Within GGA-PBEsol, Bi1 Se4 V1 (space group Cmmm, no. 65) is found to have an energy of formation of -0.2 eV per atom. Within MACE-MPA-0 (machine-learned potential), Al1 Fe3 Si1 Y1 (space group P6₃/mmc, no. 194) is found to have an energy of formation of -0.4 eV per atom.